beta-gallium oxide (space group C2/m, No. 12), Be_Ga defect (4-fold site), substitution level 1/16 by r2SCAN+D3(BJ)-ATM -> M_tot per cell 1 μ_B, maximum site-projected spin moment 0.674 μ_B
Na2Pd3O4 (space group Immm), neutral Na vacancy, 36-atom cell by LDA (remark: doubtful) -> M_tot per cell 0.002 μ_B, maximum site-projected spin moment 0.000 μ_B
antiferrodistortive strontium titanate, Gd_Ti defect, substitution level 1/8 by r²SCAN -> M_tot per cell 6 μ_B, maximum site-projected spin moment 6.642 μ_B
zinc-blende ZnS, Ni_Zn defect, substitution level 1/16 by r²SCAN -> M_tot per cell 2 μ_B, maximum site-projected spin moment 1.351 μ_B
NaVF4 (space group P21/c), O substituting for F (site 3 of 4), 1 in 32 by GGA-PBEsol -> M_tot per cell 15 μ_B, maximum site-projected spin moment 1.579 μ_B
MgCdZn4S6 (space group R3, No. 146), V_Cd× defect, supercell size: 48 atoms by r²SCAN -> M_tot per cell 2 μ_B, maximum site-projected spin moment 0.268 μ_B
Cu11Sb3 (space group Pm, No. 6), Co_Cu defect (site 6 of 6), substitution level 1/22 by r2SCAN+rVV10 (remark: doubtful) -> M_tot per cell 1.89 μ_B
SrWO4 (strontium tungstate) (space group C2/c, No. 15), Al_W defect, substitution level 1/4 by GGA-PBEsol (remark: doubtful: it relaxed to a cell whose proportions differ from the given one's by over 8%) -> M_tot per cell 3 μ_B, maximum site-projected spin moment 0.546 μ_B
Cd5ZnSe3Te3 (space group P3m1), Bi substituting for Te (site 2 of 3), 1 in 9 by r²SCAN (remark: doubtful: the moment doesn't fit the electron count, so bands are partly filled on this k-mesh) -> M_tot per cell 0.540 μ_B, maximum site-projected spin moment 0.101 μ_B
RbGaBiH (space group P3m1), neutral Bi vacancy, 36-atom cell by BEEF-vdW (remark: doubtful) -> M_tot per cell 0.499 μ_B, maximum site-projected spin moment 0.033 μ_B
MgCd2Se3 (space group Cm, No. 8), As_Se defect (site 2 of 6), substitution level 1/12 by LDA (remark: doubtful) -> M_tot per cell 0.463 μ_B, maximum site-projected spin moment 0.107 μ_B
B2 PdAl (space group Pm-3m), Co substituting for Al, 1 in 16 by GGA-PBEsol (remark: doubtful) -> M_tot per cell 0.944 μ_B
In6GaP7 (space group P1), neutral In vacancy (site 2 of 3), 28-atom cell by GGA-PBEsol (remark: doubtful) -> M_tot per cell 0.178 μ_B, maximum site-projected spin moment 0.067 μ_B
Cs2NaErCl6 (space group Fm-3m, No. 225), La_Er defect, substitution level 1/4 by PBEsol+U -> M_tot per cell 9.057 μ_B, maximum site-projected spin moment 2.939 μ_B
Cd2HgSTe2 (space group I-4m2, No. 119), Hg_S× defect, supercell size: 30 atoms by GGA-PBEsol -> M_tot per cell 0.091 μ_B, maximum site-projected spin moment 0.008 μ_B
Ga4Al2BP7 (space group R3m, No. 160), Ge_Al defect (site 2 of 2), substitution level 1/6 by r²SCAN (remark: doubtful: the moment doesn't fit the electron count, so bands are partly filled on this k-mesh) -> M_tot per cell 0.500 μ_B, maximum site-projected spin moment 0.073 μ_B
Ag2Bi2O2SSe (space group P4mm, No. 99), P_Se defect, substitution level 1/4 by optB88-vdW (remark: doubtful) -> M_tot per cell 0.369 μ_B, maximum site-projected spin moment 0.160 μ_B
AgAlSnSe4 (space group I-4, No. 82), As_Se defect, substitution level 1/20 by r²SCAN -> M_tot per cell 1 μ_B, maximum site-projected spin moment 0.383 μ_B
rhombohedral BiAlO3 (space group R3c, No. 161), Ta_Bi defect, substitution level 1/8 by r²SCAN -> M_tot per cell 1.999 μ_B
K3ReC4N4O2 (space group P-1, No. 2), Ga_C defect (site 1 of 2), substitution level 1/8 by GGA-PBEsol (remark: doubtful: the cell isn't fully relaxed) -> M_tot per cell 1 μ_B, maximum site-projected spin moment 0.606 μ_B
Na2AgSbBr6 (space group R3), neutral Br vacancy (site 1 of 2), 40-atom cell by LDA -> M_tot per cell 1 μ_B, maximum site-projected spin moment 0.803 μ_B
TaIrCo4 (space group F-43m, No. 216), Zn_Co defect, substitution level 1/16 by HSE -> M_tot per cell 29.05 μ_B, maximum site-projected spin moment 2.091 μ_B
monoclinic WO3 (space group P21/c), Ti substituting for W (site 2 of 2), 1 in 8 by r²SCAN (remark: doubtful) -> M_tot per cell 2 μ_B
InTaO4 (indium tantalate) (space group C2/m, No. 12), W_Ta defect, substitution level 1/6 by OFR2 -> M_tot per cell 1 μ_B, maximum site-projected spin moment 0.705 μ_B
ordered PbSe0.5Te0.5 (space group I41/amd, No. 141), Se_Pb× defect, supercell size: 32 atoms by r2SCAN+rVV10 (remark: doubtful: the moment doesn't fit the electron count, so bands are partly filled on this k-mesh) -> M_tot per cell 1 μ_B, maximum site-projected spin moment 0.342 μ_B
CsB2TaO6 (space group Pmn21, No. 31), Hf_Ta defect, substitution level 1/4 by r²SCAN -> M_tot per cell 1 μ_B, maximum site-projected spin moment 0.757 μ_B
Sr3CoPtO6 (space group R-3c), Ga substituting for Pt, 1 in 4 by AK13 -> M_tot per cell 13 μ_B, maximum site-projected spin moment 2.725 μ_B
FeCoAl (space group P3m1), neutral Fe vacancy (8-fold site), 36-atom cell by r2SCAN+rVV10 (remark: doubtful) -> M_tot per cell 40.1 μ_B
Ba5V5O14 (space group P-3m1, No. 164), Nb_V defect (site 2 of 3), substitution level 1/5 by r²SCAN -> M_tot per cell 5 μ_B, maximum site-projected spin moment 1.699 μ_B
Rb2IrO2F4 (space group C2/m, No. 12), S_O defect, substitution level 1/8 by r2SCAN+rVV10 -> M_tot per cell 4 μ_B, maximum site-projected spin moment 0.456 μ_B
K2PtC6N6 (space group P-31m, No. 162), As_C defect, substitution level 1/18 by TASK -> M_tot per cell 1 μ_B, maximum site-projected spin moment 0.590 μ_B
Cs2ZrCl4Br2 (space group C2/m, No. 12), V_Cs× defect, supercell size: 36 atoms by optB88-vdW -> M_tot per cell 1.002 μ_B, maximum site-projected spin moment 0.076 μ_B